Within r²SCAN, tetragonal NbBO₄ in No. 82 is found to have an electron band mass of 3.40 mₑ.